Simulation summary

Task: estimate the rev-vdW-DF2 result for the point defect Sb_Mo in 2H-molybdenum diselenide (P6_3/mmc) (on 1 of 8 sublattice sites).
Answer: substitution energy 4.60 eV